Calculated properties

formula  symmetry  system  method  result
Mg3IrCu  Cmcm  -  r2SCAN  lattice parameter a 4.457 angstrom; lattice parameter b 16.38 angstrom; unit cell dimension c 4.447 angstrom; theoretical density 6.726 g/cm³; mean nearest-neighbour distance 2.647 angstrom; closest atom–atom distance 2.633 angstrom
InAl₂B₂As₅  Cm  -  HSE06  lattice parameter a 20.15 angstrom; lattice parameter b 3.774 angstrom; unit cell dimension c 5.373 angstrom; theoretical density 4.763 g/cm³; mean nearest-neighbour distance 2.235 angstrom; interaxial angle β in the conventional cell 105.3 deg
Sn₅Ge₇  P3m1  Bi(Ge) (site 1 of 7), substitution level 1/21  r2SCAN  lattice parameter a 4.304 angstrom; unit cell dimension c 21.27 angstrom; ⟨d_NN⟩ (dopant site, 4-fold coordination) 2.832 angstrom; change in cell volume per atom 2.090 %
Yb₂MnSe₄  I4₁/amd  -  PBEsol  lattice parameter a 7.958 angstrom; unit cell dimension c 11.26 angstrom
Sr₅Mg  R32  Zr(Sr) (next to 3 Mg and 9 Sr), substitution level 1/20  r2SCAN  lattice parameter a 7.031 angstrom; unit cell dimension c 20.06 angstrom; ⟨d_NN⟩ (dopant site, 12-fold coordination) 3.795 angstrom; change in cell volume per atom -4.034 %
tungsten triselenide (WSe₃)  P2₁/m  -  r2SCAN+rVV10  lattice parameter a 3.325 angstrom; lattice parameter b 7.848 angstrom; unit cell dimension c 6.551 angstrom; theoretical density 8.450 g/cm³; mean nearest-neighbour distance 2.579 angstrom; average bond length from Se to its 2 closest atoms 2.594 angstrom
LiSc₄AgZn₂  C2/m  -  r2SCAN  lattice parameter a 8.280 angstrom; lattice parameter b 4.783 angstrom; unit cell dimension c 8.300 angstrom; theoretical density 4.556 g/cm³; mean nearest-neighbour distance 2.889 angstrom; average bond length from Li to its 14 closest atoms 3.105 angstrom
TiRu₄Al₃  I4/mmm  Pt(Ru), substitution level 1/16  r2SCAN  lattice parameter a 4.255 angstrom; unit cell dimension c 12.01 angstrom; ⟨d_NN⟩ (dopant site, 14-fold coordination) 2.799 angstrom; change in cell volume per atom 0.271 %